DFT results

Task: estimate the DFT-r2SCAN result for AuCrS4 in #10.
Answer: total magnetic moment per atom 0.00 Bohr magnetons per atom